With rev-vdW-DF2, we obtain for a neutral Ta vacancy (site 2 of 4) in Ta8Nb2C5 (space group P-1) (30-atom cell) a density of states within about 0.4 eV of the Fermi level of 0.449 states/eV per atom. With GGA-PBEsol, we obtain for CoNi$_{3}$Au$_{2}$Cu$_{2}$N$_{2}$ (space group Fmmm) a density of states within about 0.4 eV of the Fermi level of 0.676 states/eV per atom, a spin polarisation near the Fermi level of -28.28 %, a largest spin moment on one atom of 1.086 μB and an energy of mixing from Ni2AuCuN and Co2AuCuN in the P4/mmm structure of 5.176 meV/atom.